Simulation summary

Crystal, Case, Method, Remark, "(-1/-2) transition level above the valence band maximum under -2% biaxial (001) in-plane strain, for the lowest-energy orientation [eV]"
elemental silicon, "Zn–vacancy complex (ZnSi–VSi), most favourable atomic arrangement for each defect charge", HSE, the spin is unsure; it may have changed its form; a charge isn't stable at this strain, 0.943